DFT results

[r²SCAN] Mg3NF3 (Pm-3m): main component Vzz of the EFG tensor at Mg = -4.45 ×10²¹ V/m², ηQ(Mg) = 0.00, absolute value of eQV_zz/h at the magnesium nucleus = 21.4 MHz, highest NQR transition frequency for Mg = 6.42 MHz, main component Vzz of the EFG tensor at N = 0.00 ×10²¹ V/m², main component Vzz of the EFG tensor at F = -4.72 ×10²¹ V/m²
[r²SCAN] MgAu2In2 (Pmmn): main component Vzz of the EFG tensor at Mg = -0.63 ×10²¹ V/m², ηQ(Mg) = 0.87, absolute value of eQV_zz/h at the magnesium nucleus = 3.04 MHz, highest NQR transition frequency for Mg = 0.822 MHz
[r²SCAN+rVV10] CsRbGeOS2 (C2/m): main component Vzz of the EFG tensor at O = -9.30 ×10²¹ V/m², ηQ(O) = 0.91, absolute value of eQV_zz/h at the oxygen nucleus = 5.75 MHz, highest NQR transition frequency for O = 1.54 MHz
[r²SCAN] V6WAl2 (P-31m): main component Vzz of the EFG tensor at Al = 1.37 ×10²¹ V/m², ηQ(Al) = 0.00, absolute value of eQV_zz/h at the aluminum nucleus = 4.86 MHz, highest NQR transition frequency for Al = 1.46 MHz
[r²SCAN] Mg2Ru5GaP2 (P4/mbm): main component Vzz of the EFG tensor at Mg = 0.65 ×10²¹ V/m², ηQ(Mg) = 0.22, absolute value of eQV_zz/h at the magnesium nucleus = 3.12 MHz, highest NQR transition frequency for Mg = 0.928 MHz, main component Vzz of the EFG tensor at Ga = 4.67 ×10²¹ V/m², ηQ(Ga) = 0.00
[r²SCAN] La3MgPt (C2/m): main component Vzz of the EFG tensor at Mg = -0.36 ×10²¹ V/m², ηQ(Mg) = 0.30, absolute value of eQV_zz/h at the magnesium nucleus = 1.71 MHz, highest NQR transition frequency for Mg = 0.506 MHz
[r²SCAN] ZrCu7Al5 (Imm2): main component Vzz of the EFG tensor at Zr = 1.17 ×10²¹ V/m², ηQ(Zr) = 0.55, absolute value of eQV_zz/h at the zirconium nucleus = 4.97 MHz, highest NQR transition frequency for Zr = 1.42 MHz
[r²SCAN] ThNi2H2 (P6/mmm): main component Vzz of the EFG tensor at Th = 41.5 ×10²¹ V/m², ηQ(Th) = 0.00, absolute value of eQV_zz/h at the thorium nucleus = 3125 MHz, highest NQR transition frequency for Th = 937 MHz, main component Vzz of the EFG tensor at Ni = 3.36 ×10²¹ V/m², ηQ(Ni) = 0.00
[r²SCAN] WMnB (Pnma): main component Vzz of the EFG tensor at B = 0.29 ×10²¹ V/m², ηQ(B) = 0.10, absolute value of eQV_zz/h at the boron nucleus = 0.281 MHz, highest NQR transition frequency for B = 0.141 MHz
[r²SCAN] Ba3Sr2Au2 (C2/m): main component Vzz of the EFG tensor at Sr = 4.25 ×10²¹ V/m², ηQ(Sr) = 0.00, absolute value of eQV_zz/h at the strontium nucleus = 31.3 MHz, highest NQR transition frequency for Sr = 5.22 MHz
[r²SCAN] SrRhAl2 (Cmcm): main component Vzz of the EFG tensor at Sr = -8.01 ×10²¹ V/m², ηQ(Sr) = 0.65, absolute value of eQV_zz/h at the strontium nucleus = 59.1 MHz, highest NQR transition frequency for Sr = 9.50 MHz, main component Vzz of the EFG tensor at Rh = 7.59 ×10²¹ V/m², ηQ(Rh) = 0.01
[r²SCAN+rVV10] TlGdP2S6 (P21): main component Vzz of the EFG tensor at Tl = 4.44 ×10²¹ V/m², ηQ(Tl) = 0.87, main component Vzz of the EFG tensor at Gd = -7.20 ×10²¹ V/m², ηQ(Gd) = 0.91, absolute value of eQV_zz/h at the gadolinium nucleus = 221 MHz, highest NQR transition frequency for Gd = 125 MHz